First-principles data

PBEsol on r²SCAN geometries predicts that 1/3[-1-123](11-22) slip in cadmium monosulfide (P6$_{3}$mc) (interplanar spacing 1.34 Å at the slip plane) (remark: not checked against measurements) has a γ$_{us}$ (normal and lateral relaxation) of 890 mJ/m². HSE06 on r²SCAN geometries predicts that slip along [0001] on the (10-10) plane of boron nitride (P6$_{3}$mc) (interplanar spacing 1.47 Å at the slip plane) (remark: not checked against measurements; the true top may lie between two points; the crystal came apart on this path, so it's no barrier to slip) has an unstable stacking-fault energy, relaxed only along the normal of 8657 mJ/m². HSE06 on r²SCAN geometries gives 1/3[2-1-10](0001) slip in carborundum (P6$_{3}$mc) (polytype 4H, slip on the shuffle plane, hole density n$_{h}$ = 2×10²⁰ /cm³) (remark: not checked against measurements) an unstable stacking-fault energy, relaxed only along the normal of 4337 mJ/m². PBEsol on r²SCAN geometries gives 1/2[10-1](111) slip in titanium monoaluminide (P4/mmm) (remark: not checked against measurements) a γ$_{us}$ (normal and lateral relaxation) of 742 mJ/m².